Calculated properties

Q: What does HSE06 give for a neutral Cr vacancy (next to 8 Cr) in VCr3 (P4/mmm) (32-atom cell)?
A: The density of states within about 0.4 eV of the Fermi energy is 0.525 states/eV per atom.

Q: What does HISS give for a neutral Si vacancy (site 1 of 5) in Ge1 Ru8 Si7 (P4/mmm) (32 atoms/cell)?
A: The density of states within about 0.4 eV of the Fermi energy is 0.150 states/eV per atom.

Q: What does r²SCAN give for Sr incorporated on the Y sublattice in AlB2-type YB2 (1 out of 8)?
A: The density of states within about 0.4 eV of the Fermi energy is 0.316 states/eV per atom.

Task: estimate the HSE06 result for Fe incorporated on the vanadium sublattice (site 3 of 3) in Rh1 Ta4 V3 (P4/mmm) (1 out of 12).
Answer: density of states within about 0.4 eV of the Fermi energy 0.727 states/eV per atom

Task: estimate the GGA-PBEsol result for a neutral Ir vacancy in Al4 Ir1 Pd3 (R3) (32 atoms/cell).
Answer: density of states within about 0.4 eV of the Fermi energy 0.370 states/eV per atom

Q: What does HSE06 give for Bi incorporated on the As sublattice in As1 Cu3 S4 (P-43m) (1 out of 4)?
A: The density of states within about 0.4 eV of the Fermi energy is 0.239 states/eV per atom.

Q: What does r²SCAN give for a neutral La self-interstitial in Au6 La1 Si2 (P4/mmm) (36 atoms/cell)?
A: The density of states within about 0.4 eV of the Fermi energy is 0.338 states/eV per atom.

Task: estimate the rMS-RPBEl result for Pb incorporated on the Al sublattice (site 2 of 2) in Al4 In1 La5 (P4/mmm) (1 out of 16).
Answer: density of states within about 0.4 eV of the Fermi energy 0.530 states/eV per atom

Task: estimate the N12 result for a neutral Ag vacancy (site 4 of 5) in Ag5 In3 (P3m1) (32 atoms/cell).
Answer: density of states within about 0.4 eV of the Fermi energy 0.331 states/eV per atom

Q: What does r²SCAN give for a neutral Ge vacancy (site 11 of 13) in Ge13 Si1 Sn2 (Cm) (32 atoms/cell)?
A: The density of states within about 0.4 eV of the Fermi energy is 0.154 states/eV per atom.

Task: estimate the HSEsol result for a neutral S vacancy in Sc2SbS (R3m) (28-atom cell).
Answer: density of states within about 0.4 eV of the Fermi energy 0.474 states/eV per atom

Q: What does HSE06 give for a neutral Sn vacancy in Ag2SnSb (P21/m) (32-atom cell)?
A: The density of states within about 0.4 eV of the Fermi energy is 0.313 states/eV per atom.

Task: estimate the HSE06 result for a neutral O self-interstitial in Bi1 Gd6 O12 (R-3) (38 atoms/cell).
Answer: density of states within about 0.4 eV of the Fermi energy 0.113 states/eV per atom, spin polarization near EF 96.32 %, net spin magnetisation per cell 82 Bohr magnetons and max. atomic spin moment ms 6.918 Bohr magnetons

Q: What does OFR2 give for Ge incorporated on the Si sublattice (next to 5 Si, 4 V and 1 W) in Si10 Ta1 V2 W2 (I4/mmm) (dopant: Ge, 10%)?
A: The density of states within about 0.4 eV of the Fermi energy is 0.281 states/eV per atom.

Q: What does HSE06 give for Zr incorporated on the Y sublattice (site 2 of 3) in Ge2 O12 Y5 (C2/m) (1 out of 10) (remark: doubtful: the average over energy may be far from the value at the Fermi level itself, and can even change the other way)?
A: The density of states within about 0.4 eV of the Fermi energy is 0.495 states/eV per atom.

Task: estimate the GGA-PBEsol result for B4 Ir5 La2 (Fmmm).
Answer: density of states within about 0.4 eV of the Fermi energy 0.274 states/eV per atom

Q: What does r²SCAN give for MAX-phase Ti2GaN?
A: The density of states within about 0.4 eV of the Fermi energy is 0.415 states/eV per atom.

Q: What does r²SCAN+rVV10 give for a neutral Si-on-Sn antisite (next to 4 Ge) in SnGe4Si (Pm) (24-atom cell)?
A: The density of states within about 0.4 eV of the Fermi energy is 0.041 states/eV per atom.

Task: estimate the LDA result for a neutral As-on-Cu antisite in CaCuAs (I41md) (30-atom cell).
Answer: density of states within about 0.4 eV of the Fermi energy 0.258 states/eV per atom

Task: estimate the r²SCAN+rVV10 result for La4 S1 Te3 (R-3m).
Answer: density of states within about 0.4 eV of the Fermi energy 0.599 states/eV per atom

Q: What does HSE12s give for Ge1 V7 (Pm-3)?
A: The density of states within about 0.4 eV of the Fermi energy is 0.699 states/eV per atom.

Task: estimate the r²SCAN result for Ag incorporated on the Al sublattice in L21 Co2FeAl (1 out of 8).
Answer: density of states within about 0.4 eV of the Fermi energy 0.377 states/eV per atom, spin polarization near EF -13.81 %, net spin magnetisation per cell 43.3 Bohr magnetons and max. atomic spin moment ms 2.951 Bohr magnetons

Task: estimate the r²SCAN result for a neutral Si vacancy (next to 2 C) in Si2C (I-4m2) (54-atom cell).
Answer: density of states within about 0.4 eV of the Fermi energy 0.104 states/eV per atom

Q: What does LDA give for Fe1 Sb2 Zr6 (P-62m)?
A: The density of states within about 0.4 eV of the Fermi energy is 0.988 states/eV per atom.

Task: estimate the HSE06 result for Zn incorporated on the Pd sublattice (5-fold site) in Ag1 Ca2 Pd3 Sb4 (C222) (1 out of 9).
Answer: density of states within about 0.4 eV of the Fermi energy 0.319 states/eV per atom

Q: What does r²SCAN give for Co substituting for Ni (next to 6 Ir, 2 Ni and 4 Zr) in Zr2Ir3Ni3 (Pmmm) (1 in 12)?
A: The density of states within about 0.4 eV of the Fermi energy is 0.757 states/eV per atom.

Q: What does optB88-vdW give for Se incorporated on the O sublattice (site 3 of 3) in La3 O3 Sn1 (P-1) (1 out of 12) (remark: doubtful)?
A: The density of states within about 0.4 eV of the Fermi energy is 0.239 states/eV per atom.

Q: What does LDA give for Ge5 Mo3 Si3 V1 (Pm)?
A: The density of states within about 0.4 eV of the Fermi energy is 0.267 states/eV per atom.

Task: estimate the HSE06+D3(BJ) result for Hf5S2Se6Te2 (P3m1) (remark: doubtful: the average over energy may be far from the value at the Fermi level itself, and can even change the other way).
Answer: density of states within about 0.4 eV of the Fermi energy 0.128 states/eV per atom

Task: estimate the WC result for Ga substituting for Zn (4-fold site) in SrAu2Zn2 (Cmme) (1 in 12).
Answer: density of states within about 0.4 eV of the Fermi energy 0.418 states/eV per atom

Task: estimate the GGA-PBEsol result for Ac2VAlO6 (Fm-3m).
Answer: density of states within about 0.4 eV of the Fermi energy 0.332 states/eV per atom, spin polarization near EF 99.99 % and max. atomic spin moment ms 1.513 Bohr magnetons

Task: estimate the HSE06 result for Cd substituting for Ga (next to 12 Fe) in Fe7Ga3 (P-1) (1 in 9).
Answer: density of states within about 0.4 eV of the Fermi energy 0.372 states/eV per atom, spin polarization near EF -36.09 %, net spin magnetisation per cell 56.76 Bohr magnetons and max. atomic spin moment ms 2.937 Bohr magnetons